Calculated properties

BN (F-43m), defect pair of a H interstitial defect and Be on the B site, charge -1, spin 1/2, about C3v symmetry, nucleus: Be with 1 H at 1.49 Å and 4 N at 1.64 to 1.68 Å, part of the defect, 1.49 Å from the atom with the most spin; HSE06 (remark: this charge is never the stable one); isotropic part of the beryllium-9 hyperfine coupling tensor 2.54 MHz; axial hyperfine constant (A∥ − a_iso)/2 of the ⁹Be nucleus -1.47 MHz; ⁹Be nuclear quadrupolar coupling constant CQ -0.26 MHz; Voronoi atomic spin population ρ 0.007 electrons; site-projected net spin of s character (PAW sphere) -0.002 electrons; PAW-sphere p spin population of the atom -0.002 electrons
β-Ga2O3 (C2/m), Be on Ga's site next to Hf on Ga's site, charge +1, spin 1/2, on the Ga site with 4 O at a mean 1.84 Å and the Ga site with 6 O at a mean 2.00 Å, about C1 symmetry, nucleus: Be with 4 O at 1.60 to 1.87 Å, part of the defect, 1.87 Å from the atom with the most spin; PBEsol on HSE06 geometries; isotropic part of the beryllium-9 hyperfine coupling tensor 2.59 MHz; axial hyperfine constant (A∥ − a_iso)/2 of the ⁹Be nucleus -0.77 MHz; ⁹Be nuclear quadrupolar coupling constant CQ 0.80 MHz; Voronoi atomic spin population ρ -0.007 electrons